According to hybrid DFT (HSE06), La4 P1 Pd1 S2 in P2/m has a formation energy of -1.8 eV/atom.